DFT results

RPBE + transition-state theory with a kT/h prefactor predicts that missing O atom near the interface of amorphous Hf₀.₅Zr₀.₅O₂ with amorphous SiO₂ (1.9 Å into the amorphous SiO2 from interface 1, total charge 0, reaction: Si-Si + H2 → Si-H + H-Si) (remark: one path at one site in one model; may include a change elsewhere in the stack; not checked against measurements) has a log10 of the zero-point-energy-corrected forward reaction frequency in Hz (s⁻¹) at 125 °C of -20.2, a log10 of the zero-point-energy-corrected forward reaction frequency in Hz (s⁻¹) at 400 °C of -6.4, a zero-point-corrected log10 of the reverse reaction rate in s⁻¹ at 125 °C of -8.2 and a zero-point-corrected log10 of the reverse reaction rate in s⁻¹ at 400 °C of 0.7. r2SCAN+rVV10 predicts that HfO₂:Y (Pca2₁, 6.25% cation-site substitution, 1.56% of O sites vacant for charge balance) ((111) film at +2% biaxial strain, one quasi-random Hf30Y2O63 cell, uniform polarization reversal with the polar and spacer layers swapping roles) (remark: not checked against measurements; another path to the same state is lower) has a ΔEsw (switching barrier) of 72.7 meV per formula unit. r2SCAN+rVV10 + transition-state theory with a kT/h prefactor gives a Si dangling bond (backed by three O) near the interface of SiO2 on Si(001) (model 2) (2.6 Å into the amorphous SiO2 from interface 1, total charge 0, reaction: Si• + NH3 → Si-NH2 + H) (remark: one path at one site in one model; the bonds that change differ from those named; the released atom ends up bonded, not free; only one step of a longer route, starting from an intermediate; not checked against measurements) a zero-point-corrected log10 of the reverse reaction rate in s⁻¹ at 125 °C of 1.1 and a zero-point-corrected log10 of the reverse reaction rate in s⁻¹ at 400 °C of 6.2. hybrid DFT (HSE06) predicts that Al on Si's site next to F on O's site in Si2N2O (space group Cmc21) (charge -1, spin 1/2, about C1 symmetry, nucleus: N with 3 Si at 1.72 to 1.75 Å, 1.75 Å from the atom with the most spin) (remark: this charge is never the stable one) has a smallest-magnitude principal value of the ¹⁴N hyperfine tensor of 7.37 MHz, a ¹⁴N principal hyperfine coupling constant (middle by magnitude) of 7.50 MHz, a principal ¹⁴N hyperfine coupling constant of largest magnitude of 10.7 MHz and a core-polarization contribution to the ¹⁴N isotropic hyperfine coupling constant of -0.76 MHz. rev-vdW-DF2 gives Al(CH2CHCH2)I adsorbed on Al-terminated NiAl(100) a shortest bond from adsorbate Al to surface Al of 2.55 angstrom, a nearest-neighbour C_ads–Al_surf distance of 2.03 angstrom, a nearest-neighbour I_ads–Al_surf distance of 2.78 angstrom, an Al–C bond length in the adsorbate of 2.02 angstrom, a d(C–C) in the adsorbate of 1.54 angstrom and an Al–I bond length in the adsorbate of 2.92 angstrom. hybrid DFT (HSE06) gives a Pt atom occupying a Ga lattice site (PtGa) in GaP (gallium phosphide) (in its lowest form at each charge) (remark: the spin is unsure; not checked against measurements) a principal value of the isotropic elastic dipole tensor, P, for q = 0 (positive = expansive) of -0.8 eV. DD-PBE0 gives oxygen vacancy in amorphous In–Ga–Sn–O (In:Ga:Sn = 1:1:1) (mean over sites) (remark: a learned potential made the glass; not checked against measurements) a lowest vacancy hopping barrier for a single hop in the +2 charge state of 0.79 eV. DFT (r2SCAN) gives a defect pair of a vacant Al site and an interstitial O atom (Va(Al)–Oᵢ) in tetragonal Al₃V (vanadium trialuminide) (space group I4/mmm, no. 139) (vacancy on the 2b Al site, D022 structure) (remark: it's magnetic in only some functionals) a relaxation volume V_rel calculated with a supercell of 256 lattice sites of 6.5 Å3, a distance from the point-defect atom to the closest aluminum atom of 1.80 angstrom, an offset of the O atom from the centre of the vacant lattice site of 2.05 angstrom and an on-site magnetic moment of the O point defect, component along the net moment of the supercell of 0.12 Bohr magnetons.